Simulation summary

1. α-Al2O3 [R-3c], N on O's site, charge +2, spin 1/2, about C1 symmetry, nucleus: Al with 5 O at 1.83 to 1.96 Å and 1 N at 2.11 Å, 2.11 Å from the atom with the most spin: DD-PBE0 on HSE06 geometries ²⁷Al quadrupolar coupling constant 5.10 MHz, Voronoi spin population of the atom 0.004 electrons
2. gas-phase reaction Cu(P(CH3)3)(acac) → Cu(acac) + P(CH3)3, acac: acetylacetonate: PBE0-D3(BJ) (remark: not checked against measurements) ΔHr(T = 298 K) 177.7 kJ mol⁻¹, molar reaction entropy at 298 K, 1 bar 146 J/(mol K)
3. β-silicon nitride, O in an interstitial position paired with O in an interstitial position, charge -1, spin 1/2, about C1 symmetry, nucleus: Si with 4 N at 1.72 to 1.74 Å, 2.61 Å from the atom with the most spin: PBEsol on HSE06 geometries Voronoi spin population of the atom 0.024 electrons
4. O-adsorbed Al(100) (θ = 9.4 O/nm², initially adsorbate-free surface), 1.27 nm² surface cell: r2SCAN+rVV10 (remark: a rebuilt layer, which a real surface needn't reach) mean QTAIM (Bader) atomic charge of added O bonded to 3 Al -1.78 e, d(O-Al), mean for added O bonded to 3 Al 1.853 angstrom
5. clean Si(001)-(2×1), reaction AsH2C(CH3)3(g) → AsHC(CH3)3* + H* (dissociative adsorption) at the two atoms of one dimer (bare Ge and bare Ge), 2.36 nm² surface cell: RPBE//r2SCAN+rVV10 (remark: r2SCAN+rVV10 missed its lab check on barriers) activation barrier from the adsorbed state 0.73 eV, apparent barrier referenced to separated reactants 0.29 eV, reverse reaction barrier 1.03 eV
6. AlN (aluminum nitride), H in an interstitial position paired with O replacing N, charge +1, spin 1/2, about Cs symmetry, nucleus: Al with 4 N at 1.88 to 1.90 Å, 4.01 Å from the atom with the most spin: PBEsol on HSE06 geometries (remark: this charge is never the stable one; the isotropic part lacks core polarization) a_iso(²⁷Al) 23.4 MHz, axial hyperfine coupling constant b of ²⁷Al with A∥ = a + 2b 2.22 MHz
7. amorphous InGaZnO4, Ga atom (bonded to 4 O; to 5 O without the defect; 3.77 Å from the defect) at an O vacancy holding one H (charge -1; as H on metal; the missing O was bonded to 1 In and 3 Zn; nearest metals In at 1.4 Å, Zn at 2.2 Å, Zn at 2.4 Å, Zn at 3.0 Å and In at 3.2 Å): r²SCAN (remark: not checked against measurements; a learned potential made the glass; metals trap two of the electrons, and in HSE06 such forms are almost never as stable as charge +1; includes a lasting rearrangement of the glass; without the cell's charged background, about 0.2 eV higher per unit of positive charge; with the core hole its sign may differ) initial-state contribution to the Ga 1s binding energy shift from the average over Ga atoms in the defect-free film 0.53 eV, initial-state Ga 1s core-level shift (CLS) from the same atom's binding energy in the pristine structure 0.13 eV
8. β-gallium oxide, Mn replacing Ga, gallium site having 6 oxygen neighbours, mean distance 2.00 Å, excess of spin-up over spin-down worth 3 μB at charge +1 and 4 μB at charge 0: HSE (remark: the host also self-traps holes; such values missed their lab check) emission FWHM at 0 K for hole capture in charge state 0 0.56 eV
9. Li2AgSn [F-43m], averaged over orientations, single crystal with fully diffuse surfaces: r2SCAN + a Boltzmann size-effect model (remark: not checked against measurements; its bulk resistivity comes from a calculation that missed its lab check) electrical resistivity as a 5 nm thin film at 295 K 20.2 uOhm cm, electrical resistivity as a 10 nm thin film at 295 K 14.8 uOhm cm, electrical resistivity as a 20 nm thin film at 295 K 11.9 uOhm cm, electrical resistivity as a 50 nm thin film at 295 K 10.1 uOhm cm
10. WO3 (tungsten trioxide) [P21/c, #14], H in an interstitial position, μi = μi(pure element) for every species: r2SCAN with HSE06 band edges (remark: a lower state may be missing; not checked against measurements) formation energy for EF in the middle of the band gap -1.66 eV, most stable charge state with the Fermi level at midgap 1 e
11. N on O's site in amorphous In-Ga oxide (In:Ga = 3:1), at an O site originally bonded to Ga at 1.93 Å, In at 2.14 Å, In at 2.16 Å, In at 2.27 Å, Fermi level at the conduction band minimum, against ½N2 and ½O2: HSE (remark: a learned potential made the glass; not checked against measurements, and a related check on crystals missed; a single hole may be bound too weakly; one site in one model) formation energy in charge state 0 4.74 eV
12. HF2⁻-induced Si–C bond scission in Si(OSiH3)(OH)2–CH3 (low-k OSG cluster model) in aqueous solution, 3 additional explicit water molecules, 1 M etchant, associative mechanism: r2SCAN-D4/SMD//B3LYP-D4 (remark: this method missed its lab check; the change with temperature is unreliable) common logarithm of the transition-state theory (TST) rate per bond per second in 1 molar etchant at 80 °C -9.3
13. substrate-free HfO2 film with a thickness of 8 cation layers, cut parallel to the (011) plane of the polar Pca21 crystal, polar axis along c, under -1.5% biaxial strain, 1 OH⁻ adsorbed on the positive surface and 1 H⁺ on the negative surface per 36 Å² cell: PBEsol on r2SCAN+rVV10 geometries (remark: not checked against measurements; sensitive to the arrangement of H) ΔE_vac (P+ surface minus P− surface) 0.83 eV
14. 3C-silicon carbide [F-43m, #216], Li replacing Si, neutral charge state, spin moment 3 μB, defect density 1×10²⁰ cm⁻³: r2SCAN + T-matrix and Boltzmann transport (remark: this method missed its lab check; leaves out scattering by the defect's spin or reorientation; the change in the bonds probably reaches beyond the atoms calculated) avg. phonon-defect scattering rate (ΔM only, f = 2 THz) 0.036 ns⁻¹, avg. phonon-defect scattering rate (ΔM only, f = 3 THz) 0.18 ns⁻¹, avg. phonon-defect scattering rate (ΔM only, f = 4 THz) 0.58 ns⁻¹, avg. phonon-defect scattering rate (ΔM only, f = 6 THz) 2.9 ns⁻¹, avg. phonon-defect scattering rate (ΔM only, f = 8 THz) 10 ns⁻¹, avg. phonon-defect scattering rate (ΔM only, f = 12 THz) 72 ns⁻¹
15. CHCH(O)CHC adsorbed on Ru(0001): rev-vdW-DF2 (remark: this method missed its lab check) energy of formation from CH4(g), H2O(g) and H2(g) 4.15 eV
16. Co(0001) (clean surface), inhibitor layer of (dimethylamino)trimethylsilane (bound by SiMe3(NMe2) → SiC5H14N* + ½ H2), 1.47 nm² supercell: RPBE//r2SCAN+rVV10 (remark: r2SCAN+rVV10 missed its lab check on layers' densities and losses) ΔE per molecule added, θ = 0 → 0.7 nm⁻² 1.02 eV, ΔE per molecule added, θ = 0.7 → 1.4 nm⁻² 1.36 eV, ΔE per molecule added, θ = 1.4 → 2 nm⁻² 1.55 eV, ΔE per molecule added, θ = 2 → 2.7 nm⁻² 3.17 eV
17. carbon-doped oxide (SiCOH) with one CH3 for every three Si (amorphous Si30C10O55H30 model), one He atom: r2SCAN+rVV10 (remark: not checked against measurements; the glass is a bond-switching model; in some cells the top is approximate, as no saddle converged, or what the saddle joins is unconfirmed) overall permeation barrier along the optimal minimum-energy path (MEP) through the glass, referenced to the isolated gas species (5-cell median) 0.11 eV, permeation activation energy EP including zero-point energy (highest point of the easiest path across the glass, gas-phase reference, 5-cell median) 0.14 eV, energy barrier for diffusion along the easiest path through the glass (highest point minus lowest-energy site, median of 5 supercells) 0.15 eV, zero-point-corrected migration barrier (maximum along the most favorable pathway through the glass, referenced to the deepest site, median of 5 simulation cells) 0.17 eV
18. non-crystalline In–Ga–Zn oxide with [In]:[Ga]:[Zn] = 1:3:2, O atom (bonded to 3 Ga; 3.22 Å from the defect) at interstitial H (charge -1; as H on metal; nearest metals In at 1.8 Å, Zn at 2.0 Å, In at 2.8 Å, Ga at 2.9 Å and Zn at 3.2 Å): LAK on r2SCAN geometries (remark: such values missed their lab check; a learned potential made the glass; usually not the lowest form at this charge) ¹⁷O C_Q 5.02 MHz
19. m-zirconia, S replacing O, oxygen site having 3 zirconium neighbours, mean distance 2.09 Å, excess of spin-up over spin-down worth 1 μB at charge +1 and 0 μB at charge 0: HSE (remark: it has rearranged away from the named sites; one charge is never the lowest (negative U); such values missed their lab check) spectral width of the emission at T = 0 K (e⁻ capture, initial q = +1) 0.61 eV
20. interstitial H2 molecule in amorphous In-Ga-Zn oxide (In:Ga:Zn = 2:1:1), averaged over void-adjacent sites: HISS (remark: a learned potential made the glass; not checked against measurements) lowest one-step dissociation barrier of H2 to M–H and O–H (charge 0) 0.66 eV, smallest site-to-site hopping barrier of H2 (one hop, charge 0) 1.01 eV
21. gaseous GeH(OMe), name: hydrido(methoxo)germanium: PBE0-D3(BJ)//ωB97X-D3(BJ) (remark: not checked against measurements) vertical IP 9.23 eV, adiabatic ionization potential 8.67 eV, vertical electron affinity (VEA) 0.48 eV, EA_ad 0.69 eV, vertical electron detachment energy of the anion 0.82 eV
22. amorphous SiO2 surface bearing 4.1 OH groups per nm², reaction [C4H11O2Si]* + Mo(CO)6 → [C4H11O2Si]Mo(CO)5* + CO at a full inhibitor layer of butyltrihydroxysilane (bound by Si(nBu)(OH)3 + H* → SiC4H11O2* + H2O; 2.8 per nm²), less one molecule per cell,, 1.45 nm² surface unit cell, gas-phase pressure of 10 Pa: transition-state theory on HSE06-D3(BJ)//r2SCAN+rVV10 (remark: not checked against measurements; one patch of a glass that a learned potential made; the slab has a lower form; with estimated vibrations) log10 of the site-normalised net rate (s⁻¹) at 150 °C, parallel reactions not considered -7.5, log10 of the site-normalised net rate (s⁻¹) at 250 °C, parallel reactions not considered -6.1, log10 of the site-normalised net rate (s⁻¹) at 350 °C, parallel reactions not considered -5.1
23. gaseous CH2FCHF2⁺, doublet, cation of: 1,1,2-trifluoroethane: ωB97X-D3(BJ) zero-point energy 1.389 eV, lowest harmonic vibrational frequency 91 cm⁻¹, ω_max (harmonic) 3222 cm⁻¹
24. gas-phase reaction [GaH2(OiPr)]2 → 2 GaH2(OiPr): a collision-limit estimate on PBE0-D3(BJ) (remark: not checked against measurements) log10 of an upper bound on the high-pressure rate constant in s⁻¹ at 200 °C -0.3, log10 of an upper bound on the high-pressure rate constant in s⁻¹ at 300 °C 3.4, log10 of an upper bound on the high-pressure rate constant in s⁻¹ at 400 °C 5.9
25. RuO4 on free-standing monolayer MoS2 with 1/16 of the top-layer S atoms removed, adsorbed as the whole molecule, 0.72 per square nanometre: r2SCAN+rVV10 (remark: at best metastable, as a reacted form is lower in r2SCAN+rVV10) q_ads (Bader, net) -0.15 e, VL shift upon adsorption 0.18 eV
26. gas-phase reaction Ga(CF3)⁻ → Ga + CF3⁻: ωB97M-V//ωB97X-D3(BJ) (remark: not checked against measurements) dissociation energy D_0 1.58 eV
27. HBr-mediated Ga–P bond scission in the GaP model cluster GaCl2(H2O)-PH2 in water, route starting with metal binding of the new group, in 1 M pre-associated etchant with 3 extra explicit solvent waters: ωB97M-V/C-PCM//B3LYP-D4 (remark: this method missed its lab check; includes the metal's uptake of water; the metal may hold too few waters) free energy of the pre-reaction complex with respect to the isolated reactants at 25 °C 10.4 kJ mol⁻¹, relative Gibbs free energy of transition state 1 (H transfer, 25 °C, separated reactants = 0) 38.9 kJ mol⁻¹, Gibbs energy of the first intermediate relative to the separated reactants (with the bond whole and no new group other than water on the metal, 25 °C) 4.5 kJ/mol, relative free energy of TS2 at 25 °C (Ga-Br bond formation, separated reactants taken as zero) 4.4 kJ mol⁻¹, Gibbs free energy of the second intermediate (bond intact, new non-water ligand on the metal) relative to the separated reactants at 25 °C -22.8 kJ mol⁻¹, ΔG of the product complex vs. separated reactants (25 °C) -35.1 kJ mol⁻¹
28. wz-Al0.75Sc0.25N with a cation-site In concentration of 12.5%, fully relaxed, single Al30Sc12In6N48 SQS: r²SCAN (remark: the same calculation in HSE06 missed its lab check) calculated bandgap (counting any defect levels) 3.44 eV
29. Si vacancy with added 2 H near the interface of SiO2 on Si(001) (model 3), in the silicon, 3.4 Å away from interface 1: HISS (remark: one site in one model; a nearby site is lower; a lower state of another sort isn't counted; includes a wider rearrangement of the stack; not checked against measurements) E_bind(2 H) referenced to free atoms, positive for binding, q = 0 for both initial and final states 6.08 eV, binding energy (positive if bound) relative to 2 free H atoms (Fermi level at the VBM of Si) 6.34 eV, binding energy (positive if bound) relative to 2 free H atoms (Fermi level at mid-gap of Si) 6.08 eV
30. amorphous oxide of Ga and Zn in the atomic ratio 1:2, O atom (bonded to 1 Ga and 2 Zn; 3.17 Å from the defect) at an O vacancy holding one H (charge -1; as H on metal; the missing O was bonded to 4 Zn; nearest metals Zn at 1.6 Å, Zn at 1.8 Å, Zn at 1.9 Å, Zn at 2.1 Å and Zn at 2.9 Å): r²SCAN (remark: not checked against measurements; a learned potential made the glass; it may ionize in a larger cell; metals trap two of the electrons, and in HSE06 such forms are almost never as stable as charge +1; without the cell's charged background, about 0.2 eV higher per unit of positive charge; with the core hole its sign may differ) initial-state contribution to the O 1s binding energy shift from the average over O atoms in the defect-free film -0.47 eV, initial-state O 1s core-level shift (CLS) from the same atom's binding energy in the pristine structure -0.29 eV
31. Au (gold) [Fm-3m, #225], substitutional Cu on the Au site at the (111) intrinsic stacking fault: PBEsol on rescaled r2SCAN geometries (VASP) (remark: not checked against measurements) ΔE_seg (site adjacent to the fault plane, nearest position, negative = segregation favored) 0.028 eV, E_seg at the most stable site near the fault, negative for binding 0.001 eV
32. GaN (gallium nitride), Er replacing Ga, charge state 0, defect concentration 1×10²⁰ cm⁻³, T = 300 K, within the RTA: HSE06 (partly with r2SCAN force constants) + T-matrix and Boltzmann transport (remark: the same calculation in r2SCAN missed its lab check; from a small supercell, whose images affect the defect strongly) frequency below which phonons contribute 50% of κL 2.5 THz, cutoff phonon mean free path for 50% accumulation of κ_lat 140 nm